| formula | space group | case | method | remark | defect formation enthalpy ΔHf [eV] |
|---|---|---|---|---|---|
| rutile-type IrO₂ | - | neutral H interstitial defect, 24-atom host supercell, Ir-rich regime | MACE-MPA-0 (machine-learned potential) | - | -0.2 |
| TiCoNi₂Si₂ | No. 26 | neutral vacant Co site, 24-atom host supercell, chemical potentials taken from the elemental phases | PBE | doubtful: it includes the strain energy of another functional's geometry | 1.3 |
| Cs₂LiInBr₆ | No. 225 | neutral H interstitial defect, 30-atom host supercell, chemical potentials taken from the elemental phases | PBEsol | doubtful: it includes the strain energy of another functional's geometry | 1.1 |
| Cd3CoS4 | Amm2 | neutral S vacancy (next to 2 Cd and 2 Co), 32-atom cell, from the pure elements | MACE-MPA-0 (machine-learned potential) | - | 2.4 |
| Sr₂TiNbO₆ | No. 225 | neutral vacant O site, 30-atom host supercell, chemical potentials taken from the elemental phases | SevenNet-0 (machine-learned potential) | - | 5.7 |
| Tc2Al | I4/mmm | neutral H interstitial, 27-atom cell, Al-rich | r2SCAN | doubtful: it includes the strain energy of another functional's geometry | 0.8 |
| B1 AlAs | - | neutral vacant As site, 54-atom host supercell, Al-rich regime | r2SCAN | doubtful | 0.6 |
| Rb₂CdCl₄ | No. 139 | neutral Cd interstitial, 35-atom host supercell, chemical potentials taken from the elemental phases | PBEsol | - | 1.3 |
| RhPt | No. 166 | neutral H interstitial defect, 32-atom host supercell, Pt-rich regime | PBE | doubtful: it includes the strain energy of another functional's geometry | 0.7 |
| MgGaAlO₄ | No. 74 | neutral vacant Ga site, 28-atom host supercell, chemical potentials taken from the elemental phases | PBE | - | 8.7 |
| Nb₂Cr₂CN | No. 11 | neutral H interstitial defect, 24-atom host supercell, chemical potentials taken from the elemental phases | PBEsol | - | 0.0 |
| Si₂C₃ | No. 119 | neutral vacant C site (site 4 of 4), 50-atom host supercell, C-rich regime | r2SCAN | - | 4.0 |